DFT results

FeNi₅Pt₂ (P4/mmm), (001) plane strained biaxially by -1.5% / EAM (force field) / volume: 11 Å³ per atom
S₅Se₃W₄ (Cm), Cm ordering, 35% unlike pairs / PET-MAD-S 1.6+D3(BJ) (machine-learned potential) / volume: 19 Å³ per atom